DFT results

According to DFT-r2SCAN, a neutral zirconium antisite on the titanium site (site 1 of 2) in rhombohedral Ti4Zr2C5 (R-3m, no. 166) (33-atom simulation cell, with respect to the elemental phases) has a ΔE_f of 0.5 eV.
At the MACE-MPA-0 (machine-learned potential) level, a neutral H interstitial in Si8CGe7 (Cm) (32-atom cell, from the pure elements) shows a ΔE_f of 0.8 eV.
According to DFT-HSE06, a neutral vacant sulfur site (site 3 of 3) in triclinic W3MoS3Te5 (P1, no. 1) (24-atom simulation cell, with respect to the elemental phases) (remark: doubtful: it includes the strain energy of another functional's geometry) has a ΔE_f of 3.8 eV.
At the DFT (LDA) level, a neutral Ta vacancy in Ta2NbRu (Fm-3m) (32-atom cell, from the pure elements) (remark: doubtful: it includes the strain energy of another functional's geometry) shows a ΔE_f of 4.5 eV.
According to PET-MAD-S 1.6 (machine-learned potential), a neutral Ti vacancy (site 3 of 4) in HfTi7N8 (Cmmm) (32-atom cell, from the pure elements) has a ΔE_f of 2.9 eV.
At the WC level, a neutral vacant lanthanum site (next to 1 Ge, 2 S and 3 Te) in triclinic La6Ge2Te3S (P-1, no. 2) (36-atom simulation cell, with respect to the elemental phases) (remark: doubtful: it includes the strain energy of another functional's geometry) shows a ΔE_f of 3.3 eV.
According to DFT (LDA), neutral interstitial lithium in hexagonal La3CdAlS7 (P6_3, no. 173) (24-atom simulation cell, with respect to the elemental phases) (remark: doubtful: it includes the strain energy of another functional's geometry) has a ΔE_f of -0.3 eV.
According to PET-OMat-S (machine-learned potential), neutral interstitial hydrogen in trigonal Ga6PAs2Sb3 (P3m1, no. 156) (36-atom simulation cell, with respect to the elemental phases) has a ΔE_f of 1.0 eV.
According to DFT-HSE06, a neutral vacant rhodium site in tetragonal RhPtCu2 (P4/mmm, no. 123) (32-atom simulation cell, with respect to the elemental phases) (remark: doubtful: it includes the strain energy of another functional's geometry) has a ΔE_f of 0.5 eV.
At the PET-OMat-S (machine-learned potential) level, a neutral Zn vacancy (site 2 of 2) in Ag12Zn3Ga (P4/mmm) (32-atom cell, from the pure elements) shows a ΔE_f of 0.8 eV.
At the r²SCAN+rVV10+SOC level, a neutral Ti vacancy in TiRh4Zn2Al (P4/mmm) (32-atom cell, from the pure elements) shows a ΔE_f of 4.7 eV.
At the DFT-r2SCAN level, a neutral yttrium antisite on the palladium site (next to 8 Pd and 4 Y) in tetragonal LaYPd6 (P4/mmm, no. 123) (32-atom simulation cell, with respect to the elemental phases) (remark: doubtful) shows a ΔE_f of 0.6 eV.
According to DFT-HSE06, a neutral silver antisite on the rhodium site in trigonal Mg4Rh2Ag3 (P-3m1, no. 164) (36-atom simulation cell, with respect to the elemental phases) (remark: doubtful: it includes the strain energy of another functional's geometry) has a ΔE_f of 0.9 eV.
At the SCAN+rVV10 level, a neutral lead antisite on the bismuth site (site 2 of 3) in triclinic PbBi3Fe3TiO12 (P1, no. 1) (40-atom simulation cell, with respect to the elemental phases) (remark: not the ground state; doubtful: it includes the strain energy of another functional's geometry) shows a ΔE_f of 0.5 eV.
According to MACE-MPA-0 (machine-learned potential), a neutral vacant silver site (site 1 of 2) in tetragonal Au4Ag3Al (P4/mmm, no. 123) (32-atom simulation cell, with respect to the elemental phases) has a ΔE_f of 0.7 eV.
According to PET-OMat-S (machine-learned potential), a neutral vacant aluminum site (site 1 of 5) in rhombohedral AlN (R3m, no. 160) (N-rich limit, 70-atom supercell) has a ΔE_f of 6.3 eV.